{"compound": "CuCo2Sc4", "space_group": "R-3m", "method": "HSE", "theoretical band gap [eV]": 0.00}